[rev-vdW-DF2//r2SCAN+rVV10] HexSH adsorbed on amorphous SiO2 with 2.1 OSiMe3 and 2.1 OH per nm², coverage 0.69 per nm², intact (remark: not checked against measurements; one small patch, and a learned potential made the glass; the surface is metastable, as it has a lower form): E_ads (negative for stable adsorption) = -0.61 eV
[r2SCAN+rVV10] AlHMe2 adsorbed on bare Ir(111), coverage 0.98 per nm², intact (remark: this method missed its lab check; counts from the monomer, though the vapour can be largely dimers; at best metastable, as a reacted form is lower in r2SCAN+rVV10): E_ads (negative for stable adsorption) = -0.52 eV
[RPBE-D3//r2SCAN+rVV10] XeF2 on Ge(100)-(2×1) with each dimer atom capped by a single Cl, coverage 0.78 per nm², intact (remark: not checked against measurements; at best metastable, as a reacted form is lower in r2SCAN+rVV10): E_ads (negative for stable adsorption) = -0.25 eV
[ωB97M-V//r2SCAN+rVV10] HCHO adsorbed on OH-terminated amorphous HfO2 (6.7 OH nm⁻²), coverage 0.84 per nm², intact (remark: not checked against measurements; one small patch, and a learned potential made the glass; at best metastable, as a reacted form is lower in r2SCAN+rVV10; a bond of the surface opens): E_ads (negative for stable adsorption) = -0.85 eV
[rev-vdW-DF2] PhEt adsorbed on Mo(110), PhEt: ethylbenzene (remark: this method missed its lab check): adsorption energy (negative values indicate binding) = -2.65 eV, formation energy referenced to gas-phase CH4 and H2 = 4.85 eV
[r2SCAN+rVV10] atomic S adsorbed on bare Cu(111), coverage 1.14 per nm² (remark: this method missed its lab check): E_ads (negative for stable adsorption) = -4.73 eV
[rev-vdW-DF2//r2SCAN+rVV10] clean alpha-phase Al2O3(0001) substrate after CH3F adsorption, coverage 0.73 per nm², intact (remark: not checked against measurements): E_ads (negative for stable adsorption) = -0.91 eV
[rev-vdW-DF2] CH3N(CH3)CHCHN(CH3)CH3 adsorbed on the Co (0001) facet (remark: this method missed its lab check): adsorption energy (negative values indicate binding) = -1.94 eV, ΔEf (vs. CH4(g), NH3(g), H2(g)) = 4.86 eV
[RPBE//rev-vdW-DF2] atomic Cl adsorbed on Mo/N-terminated β-Mo2N(001) (remark: the same calculation in rev-vdW-DF2 missed its lab check): adsorption energy (negative values indicate binding) = -3.66 eV, formation energy referenced to gas-phase HCl and H2 = -1.46 eV
[r2SCAN+rVV10] H2O adsorbed on TiN(111) with a full monolayer of NH at the next N lattice sites, coverage 1.08 per nm², intact (remark: not checked against measurements; an idealized termination): E_ads (negative for stable adsorption) = -0.33 eV
[ωB97M-V//r2SCAN+rVV10] aniline adsorbed on hydroxylated anatase TiO2(001), with 4.7 terminal OH per nm², coverage 0.78 per nm², intact (remark: not checked against measurements; the real surface's reconstruction is left out): E_ads (negative for stable adsorption) = -1.14 eV
[HSE06-D3//r2SCAN+rVV10] RuCp2 adsorbed on a free monolayer of MoS2, with one top S in 16 missing, coverage 0.72 per nm², intact (remark: not checked against measurements; the gap nearly closes, so it's sensitive to the cell and method): E_ads (negative for stable adsorption) = -0.80 eV
[RPBE-D3//r2SCAN+rVV10] MoCl5/β-Si3N4(0001) with 6.0 OH and 6.0 NH per nm², coverage 0.67 per nm², intact (remark: not checked against measurements; the surface is metastable, as it has a lower form; a bond of the surface opens): E_ads (negative for stable adsorption) = -1.12 eV
[RPBE-D3//r2SCAN+rVV10] HfCp(NMe2)3 adsorbed on Si(100)-(2×1), with one H on each dimer atom, coverage 0.85 per nm², intact (remark: not checked against measurements): E_ads (negative for stable adsorption) = -0.62 eV
[HSE06-D3//r2SCAN+rVV10] In(NMe2)3 adsorbed on hydroxylated wurtzite ZnO(10-10), with 3.0 terminal OH, 3.0 bridging OH and 3.0 H2O per nm², coverage 0.75 per nm², intact (remark: not checked against measurements; counts from the monomer, though the vapour can be largely dimers; at best metastable, as a reacted form is lower in r2SCAN+rVV10; a bond of the surface opens): E_ads (negative for stable adsorption) = -1.82 eV
[r2SCAN+rVV10] trifluoroacetylacetone (enol) adsorbed on Ru(0001), with a full layer of H in fcc hollows, coverage 0.99 per nm², intact (remark: not checked against measurements): E_ads (negative for stable adsorption) = -0.69 eV